HfTa3C4 (hafnium tantalum carbide) (P-43m, cubic) by PET-MAD-S 1.6 (machine-learned potential) → incompressibility 205 GPa
InSb7 (indium antimonide) (Im-3m, cubic) by r²SCAN → incompressibility 58 GPa
W2Mo5 (C2/m) by MACE-MPA-0 (machine-learned potential) → incompressibility 327 GPa
YScAlN3 (yttrium scandium aluminum nitride) (P3m1, trigonal) by PBEsol → incompressibility 203 GPa
Mg4ZnO5 (magnesium zinc oxide) (Immm, orthorhombic) by rigid-ion Morse (force field) → incompressibility 172 GPa
Ca2TiMn2O8 (calcium titanium manganese oxide) (C2/m, monoclinic) by PBEsol → incompressibility 143 GPa
Na3Ba2SrP3 (sodium barium strontium phosphide) (Amm2, orthorhombic) by PBEsol → incompressibility 38 GPa
Pt2Ge (I4/mmm) by PET-OMAD-S (machine-learned potential) → incompressibility 188 GPa
L10 AgPd by PBEsol → incompressibility 158 GPa
Ga3AsP2O12 (C2, monoclinic) by SevenNet-0+D3(BJ) (machine-learned potential) → incompressibility 38 GPa
Li2AgCu2Cl5 (lithium silver copper chloride) (C2/m, monoclinic) by PBE → incompressibility 18 GPa
Cu-Hf-Zr compound Cu2HfZr3 (Cm, monoclinic) by SevenNet-l3i5 (machine-learned potential) (remark: doubtful: it relaxed to a cell whose proportions differ from the given one's by over 8%) → incompressibility 90 GPa